DFT results

SevenNet-l3i5 (machine-learned potential) predicts that rhombohedral Tl2SnSe2O8 [R-3m] has a volume per atom of 18 A^3/atom.
HISS+SOC gives orthorhombic InAgTeSe [I212121] a volume per atom of 31 A^3/atom.